In3PAs2 (space group Imm2), (100) surface, 6.4 Å film by r²SCAN -> ionisation energy 5.22 eV
(010) LaNiO$_{3}$ surface (space group C2/c, #15), t$_{film}$ = 10.9 Å by SevenNet-0 (machine-learned potential) (remark: doubtful) -> surface energy per unit area 0.93 J m⁻²
Sr2CuP2O8 (space group C2/m), (001) surface, 6.3 Å film by GGA-PBEsol (remark: not the ground state) -> ionisation energy 5.42 eV
(100) ScInN$_{2}$ surface (space group Pmma, #51), t$_{film}$ = 11.3 Å by HSE -> CBM depth below vacuum 3.50 eV
(110) W$_{4}$Cr$_{5}$ surface (space group I4/mmm, #139), t$_{film}$ = 12.6 Å by GGA-PBEsol -> work function 4.91 eV
2H-molybdenum diselenide, molybdenum-site zirconium (Zr$_{\mathrm{Mo}}$), 1 out of 8 by HSE06+D3(BJ) -> computed widest DOS gap near the Fermi level E$_{F}$ 0.791 eV, computed HOMO-LUMO energy gap ΔE$_{HL}$ 0.000 eV; vs expt.: MoSe2 (P63/mmc): band gap 1.1 eV (n-type)
V2W3CN4 (space group P3m1), neutral N vacancy (site 4 of 4), 40-atom cell by PBEsol+DMFT -> maximum PM-phase persistent d-shell moment 0.152 μB, largest instantaneous d-shell magnetic moment 1.743 μB
Ge$_{7}$SbSSe$_{6}$Te (space group P1, #1), close dopant pair by rVV10 (remark: doubtful: the reference from which the result counts may be unsound) -> defect pairing energy (negative when pairing is favourable) -0.264 eV
RbCuTe3 (space group C2/c), (001) surface, 7.7 Å film by r²SCAN -> computed minimum direct band gap 0.422 eV
CdZn$_{7}$Se$_{2}$Te$_{6}$ (space group Pmm2, #25), neutral zinc-site vacancy (V$_{\mathrm{Zn}}$) (site 2 of 5), 32-atom cell, chemical potentials of the pure elements by PET-OMat-S (machine-learned potential) -> E$_{f}$ 2.02 eV
(110) Ta$_{3}$V surface (space group Fm$\bar{3}$m, #225), t$_{film}$ = 6.8 Å by GGA-PBEsol -> work function 4.87 eV
(010) UFeSi surface (space group Pnma, #62), t$_{film}$ = 5.8 Å by SOGGA (remark: doubtful: it includes the strain energy of another functional's geometry) -> surface energy per unit area 2.32 J m⁻²
Ga$_{2}$Al$_{3}$As$_{5}$ (space group Cm, #8) by r2SCAN+D3(BJ) -> volume 22.5 Å^3/atom
TiPd$_{2}$Sn, film, in (110) orientation,, slab thickness of about 9 Å by GGA-PBEsol -> work function 4.44 eV
SbTeCl (space group P3m1, #156) by HSE06+D3(BJ) -> electron band mass 0.18 m₀
ScNiPt$_{4}$ (space group Cmmm, #65) by MACE-MPA-0 (machine-learned potential) (remark: doubtful: the cell and its end members may not have kept one structure) -> energy relative to the composition-weighted average of ScNi$_{5}$ and ScPt$_{5}$ in their P6/mmm forms -68.17 meV per atom
Zr$_{4}$SnPN$_{2}$ (space group P$\bar{6}$m2, #187), neutral interstitial oxygen atom (O$_{\mathrm{i}}$), 32-atom cell, chemical potentials of the pure elements by r2SCAN+D3(BJ) -> E$_{f}$ -2.60 eV
(11$\bar{2}$0) beta-niobium subcarbide surface, t$_{film}$ = 8.1 Å by HSE -> work function 3.21 eV
FeCoNiAl (space group F$\bar{4}$3m, #216), neutral cobalt-on-aluminum antisite defect (Co$_{\mathrm{Al}}$), supercell size: 32 atoms by r²SCAN (remark: doubtful) -> total magnetization of the cell 43.82 μB
WMo4S10 (space group Cm), sheet, 1 layer by BEEF-vdW (remark: doubtful: it includes the strain energy of another functional's geometry) -> E$_{form}$ -0.85 eV per atom
(010) YCuSTe surface (space group P2$_{1}$/c, #14), t$_{film}$ = 3.7 Å by HSE -> computed bandgap 2.60 eV
(100) tetragonal sodium thioantimonate surface (space group P$\bar{4}$2$_{1}$c, #114), t$_{film}$ = 10.6 Å by HSE -> computed bandgap 3.30 eV
MnNiCl6 (space group P-31m), neutral H interstitial, 24-atom cell by r²SCAN -> total magnetization of the cell 16 μB, largest on-site spin moment 3.662 μB
(010) CoNi$_{5}$ surface (space group Cmmm, #65), t$_{film}$ = 10.4 Å by optB88-vdW (remark: doubtful: it includes the strain energy of another functional's geometry) -> surface energy per unit area 2.70 J m⁻²
SrPuO$_{4}$ (space group R$\bar{3}$m, #166) by PBEsol+U -> largest on-site spin moment 2.531 μB
Pt$_{2}$AgSn$_{4}$ (space group R$\bar{3}$m, #166), neutral interstitial oxygen atom (O$_{\mathrm{i}}$), supercell size: 28 atoms by EV93 -> density of states within about 0.4 eV of the Fermi energy 0.314 states/eV per atom
chalcopyrite ZGP by HSE -> second-order elastic constant C$_{44}$ 69.05 GPa, VRH Poisson's ratio 0.234, longitudinal wave speed c$_{L}$ in a polycrystal 6.122 km s⁻¹, polycrystalline shear wave velocity 3.607 km s⁻¹, Debye characteristic temperature from elastic data 437.5 K; vs expt.: Debye temperature 420 K (chalcopyrite)
Zr$_{2}$InC (space group R$\bar{3}$m, #166), neutral indium-site vacancy (V$_{\mathrm{In}}$), 52-atom cell, chemical potentials of the pure elements by r²SCAN -> E$_{f}$ 2.36 eV
Ac$_{2}$SiBr$_{2}$ (space group P$\bar{3}$m1, #164) by r2SCAN+D3(BJ)-ATM (remark: doubtful) -> hole effective mass (harmonic mean over directions) 0.675 m₀
Ta$_{3}$NbP$_{4}$ (space group Imm2, #44), neutral phosphorus-site vacancy (V$_{\mathrm{P}}$) (next to 1 Nb and 5 Ta), supercell size: 32 atoms by HSE -> density of states within about 0.4 eV of the Fermi energy 0.218 states/eV per atom
cotunnite-type MnF2 (space group Pnma) by N12 (remark: not the ground state) -> largest on-site spin moment 4.562 μB; vs expt.: MnF2 (rutile, P42/mnm): ordered moment 5 μB (for Mn)
Y$_{2}$Pt$_{3}$PdGa$_{2}$ (space group P3m1, #156), neutral gallium-on-palladium antisite defect (Ga$_{\mathrm{Pd}}$), 32-atom cell, chemical potentials of the pure elements by r2SCAN+SOC (remark: doubtful: it includes the strain energy of another functional's geometry) -> E$_{f}$ 0.43 eV